Calculated properties

FeCd6 (Cmcm) by mBEEF => N(E) within ~0.4 eV of EF 0.417 states/eV per atom, electron spin polarization in an energy window around EF -38.04 %, largest atomic spin magnetic moment 2.651 μ_B
Ba2GaAl4Si3 (P-4m2), neutral Ga-on-Si antisite defect (Ga_Si) (4-fold site), 40-atom supercell by HSE06 (remark: doubtful) => N(E) within ~0.4 eV of EF 0.262 states/eV per atom
Mg3PtPd2Zn3 (P-62m) by rMS-RPBEl => N(E) within ~0.4 eV of EF 0.333 states/eV per atom
Co2Pd3Ni3 (Cm), Ag substitutional on Pd (Ag_Pd) (next to 2 Co, 5 Ni and 5 Pd), substitution level 1/9 by r²SCAN => N(E) within ~0.4 eV of EF 0.982 states/eV per atom, electron spin polarization in an energy window around EF -70.80 %, net spin magnetic moment per cell 20.94 μ_B, largest atomic spin magnetic moment 2.140 μ_B
La3TiPd12 (P4/mmm), Sr substitutional on La (Sr_La) (site 1 of 2), substitution level 1/6 by GAM => N(E) within ~0.4 eV of EF 0.344 states/eV per atom
Ni2AuIn2 (P4/mbm), Pb substitutional on In (Pb_In), substitution level 1/12 by HSE06 => N(E) within ~0.4 eV of EF 0.325 states/eV per atom
MgY2S3 (P-3m1), neutral Y interstitial (Y_i), 24-atom supercell by PBEsol => N(E) within ~0.4 eV of EF 0.383 states/eV per atom
Sc5RuNi2 (I4/mcm), neutral Ni vacancy (V_Ni), 32-atom supercell by PBEsol => N(E) within ~0.4 eV of EF 0.983 states/eV per atom
W2MoN3 (P1), neutral Mo vacancy, 36-atom cell by LDA => N(E) within ~0.4 eV of EF 0.449 states/eV per atom
Mg3Zr (P4/mmm), neutral Mg-on-Zr antisite, 32-atom cell by HISS => N(E) within ~0.4 eV of EF 0.475 states/eV per atom
TaBi6O12 (R-3), neutral Bi interstitial, 38-atom cell by PBEsol => N(E) within ~0.4 eV of EF 0.111 states/eV per atom
TiMo2Se6 (P3m1), neutral Mo vacancy (V_Mo) (site 1 of 2), 36-atom supercell by LDA => N(E) within ~0.4 eV of EF 0.448 states/eV per atom